First-principles data

the gas-phase reaction TeHPh → TeH + Ph was studied in ωB97M-V//PBE0-D3(BJ) (remark: not checked against measurements; spin-orbit coupling is treated only roughly), where its bond dissociation enthalpy at 298 K equals 259.8 kJ/mol, its Gibbs energy of reaction at 298 K and 1 bar equals 217 kJ/mol, its Gibbs energy of reaction at 500 K and 1 bar equals 187 kJ/mol and its Gibbs energy of reaction at 700 K and 1 bar equals 158 kJ/mol.